6-layer stack of BN in Ab Bc Ca Ab Bc Ab stacking, stacking written from the bottom layer up, anion sites capitalized | DFT-LDA (remark: not checked against measurements) | mean electrostatic potential at layer 2's atoms minus layer 1's (from the bottom): 163.4 mV | mean electrostatic potential at layer 3's atoms minus layer 2's (from the bottom): 147.8 mV | mean electrostatic potential at layer 4's atoms minus layer 3's (from the bottom): 147.8 mV | mean electrostatic potential at layer 5's atoms minus layer 4's (from the bottom): 141.6 mV | mean electrostatic potential at layer 6's atoms minus layer 5's (from the bottom): -157.4 mV
5-layer MoSe2 in the AbA/BcB/AbA/BcB/CaC stacking order, stacking written from the bottom layer up, anion sites capitalized | DFT-LDA (remark: not checked against measurements) | mean electrostatic potential at layer 2's atoms minus layer 1's (from the bottom): -49.9 mV | mean electrostatic potential at layer 3's atoms minus layer 2's (from the bottom): 61.3 mV | mean electrostatic potential at layer 4's atoms minus layer 3's (from the bottom): -65.4 mV | mean electrostatic potential at layer 5's atoms minus layer 4's (from the bottom): -81.1 mV